| Compound | Space group | Functional | Average bond length from O to its 4 closest atoms [Å] | Average bond length from S to its 4 closest atoms [Å] |
|---|---|---|---|---|
| Li<sub>2</sub>GeSO<sub>2</sub> | Cc | r2SCAN | 1.967 | 2.279 |